{"formula": "barium manganese iridium oxide (Ba₃Mn₂IrO₉)", "sg": "R3̄m", "case": "(101̄1) slab, BaO-terminated, with Ba beneath, from the bulk band edges", "xc": "r²SCAN", "ionization energy [eV]": 2.72}